DFT results

AgAlS2 (space group Aem2)
functional: PET-OMat-S (machine-learned potential)
relative energy vs. I-42d ordering: 64.46 meV per atom

In2GeS (space group Pmm2)
functional: PET-OMat-S (machine-learned potential)
relative energy vs. I-42d ordering: 6.202 meV per atom

silver indium telluride (space group P-4m2)
functional: r²SCAN
relative energy vs. I-42d ordering: 9.722 meV per atom

copper aluminum sulfide (space group Cm)
functional: HSE06
remark: doubtful: it includes the strain energy of another functional's geometry
relative energy vs. I-42d ordering: 129.9 meV per atom